{"formula": "(110) La2O surface", "sg": "P4/mmm", "case": "7.7 Å thick layer", "xc": "HISS", "remark": "doubtful", "near-Fermi-level density of states (DOS, window half-width ≈ 0.2 eV) [states/eV per atom]": 0.706}
{"formula": "RbMgBi", "sg": "P4/nmm", "xc": "HSE06", "calculated direct band gap [eV]": 0.923, "direction-averaged hole mass m_h (harmonic mean) [mₑ]": 0.437}
{"formula": "Fe5Al", "sg": "C2/m", "case": "Mn on the Fe site (next to 8 Fe), substitution level 1/20", "xc": "r2SCAN", "energy of substitution [eV]": 0.4}
{"formula": "YIrBi", "sg": "P31m", "case": "neutral Bi vacancy, 27-atom cell", "xc": "r2SCAN", "remark": "doubtful: the result may have an error that comes from the set-up or the analysis", "mean outward relaxation of the nearest neighbours around the defect [Å]": 0.149}
{"formula": "Mg2Ni3B", "sg": "R-3m", "case": "Al on the Ni site, substitution level 1/12", "xc": "PBEsol", "energy of substitution [eV]": 0.1}
{"formula": "InGa2Al3P6", "sg": "P3m1", "case": "neutral Al-on-In antisite, 48-atom cell, chemical potentials of the pure elements", "xc": "r2SCAN", "E_form [eV]": -1.0}
{"formula": "sanmartinite (zinc tungstate)", "case": "Ga on the W site, doped with 12.5% gallium", "xc": "HSE06", "calculated width of the largest electronic gap close to E_F [eV]": 1.799, "calculated HOMO-LUMO gap [eV]": 0.156, "net spin magnetic moment per cell [Bohr magnetons]": 3, "largest atomic spin magnetic moment [Bohr magnetons]": 0.837}
{"formula": "SnGeTa2O6", "sg": "C2", "xc": "MACE-MPA-0 (machine-learned potential)", "average volume per atom [A^3/atom]": 17}
{"formula": "(11-20) Pd2NiGe4 surface", "sg": "R-3m", "case": "5.8 Å thick layer", "xc": "PET-OMat-S (machine-learned potential)", "E_surf [J/m²]": 0.8}
{"formula": "FePt3Ni4", "sg": "Immm", "xc": "PBEsol", "average volume per atom [A^3/atom]": 12}
{"formula": "BaSrPd2P2", "sg": "P-3m1", "case": "As on the P site, substitution level 1/8", "xc": "HSE06", "near-Fermi-level density of states (DOS, window half-width ≈ 0.4 eV) [states/eV per atom]": 0.314}
{"formula": "Sc3MnAl3Si2", "sg": "P31m", "case": "Ge substituting for Si, 1 in 6", "xc": "optB88-vdW", "remark": "not the ground state; doubtful: it includes the strain energy of another functional's geometry", "energy of substitution [eV]": -0.1}
{"formula": "Ba2TiSnO6", "sg": "Fm-3m", "case": "vanadium on the Sn site, substitution level 1/4", "xc": "BLYP", "net spin magnetic moment per cell [Bohr magnetons]": 1, "largest atomic spin magnetic moment [Bohr magnetons]": 0.813}
{"formula": "CaIn5O8", "sg": "F-43m", "case": "Sn on the In site (4-fold site), substitution level 1/20", "xc": "r2SCAN", "a-axis lattice constant [Å]": 9.293, "mean dopant–neighbour distance over the 4 closest atoms [Å]": 2.312, "relative variation of the volume per atom [%]": 0.536}
{"formula": "TiAl2", "sg": "I4_1/amd", "case": "Hg on the Al site (next to 6 Al and 6 Ti), substitution level 1/16", "xc": "r2SCAN+SOC", "near-Fermi-level density of states (DOS, window half-width ≈ 0.4 eV) [states/eV per atom]": 0.427}
{"formula": "(11-20) In2AlN3 surface", "sg": "P-3m1", "case": "7.9 Å thick layer", "xc": "r2SCAN+D4", "E_surf [J/m²]": 2.1}
{"formula": "CdHg4SSe4", "sg": "Imm2", "case": "(010) surface, 6.5 Å film", "xc": "HSE12s", "calculated direct band gap [eV]": 1.386}
{"formula": "Rb2MgFeH6", "sg": "P-3m1", "case": "(11-20) surface, 11.9 Å film", "xc": "PBEsol", "ionization potential [eV]": 2.4}
{"formula": "(110) Ta2NbWC4 surface", "sg": "P4mm", "case": "11.1 Å thick layer", "xc": "HSE06", "remark": "doubtful: it includes the strain energy of another functional's geometry", "E_surf [J/m²]": 1.5}
{"formula": "Cd4MgZn3S2Te6", "sg": "Cm", "xc": "PBEsol", "calculated E_g [eV]": 0.4}
{"formula": "NaNiO2 (sodium nickel oxide)", "sg": "Pmmn", "xc": "HSE06", "remark": "doubtful: it includes the strain energy of another functional's geometry", "E_f [eV atom⁻¹]": -1.2}
{"formula": "LuFe4Al8", "sg": "I4/mmm", "case": "neutral Al-on-Fe antisite, 26-atom supercell", "xc": "HSEsol", "near-Fermi-level density of states (DOS, window half-width ≈ 0.4 eV) [states/eV per atom]": 0.304, "electron spin polarization in an energy window around E_F [%]": -27.02, "net spin magnetic moment per cell [Bohr magnetons]": 14.49, "largest atomic spin magnetic moment [Bohr magnetons]": 2.595}
{"formula": "TiTa8", "sg": "I4/mmm", "xc": "EAM (force field)", "K_0 [GPa]": 179}
{"formula": "Zr4AuSnC2", "sg": "P-6m2", "case": "neutral Zr vacancy (site 2 of 2), 32-atom cell, from the pure elements", "xc": "r2SCAN+SOC", "E_form [eV]": 4.5}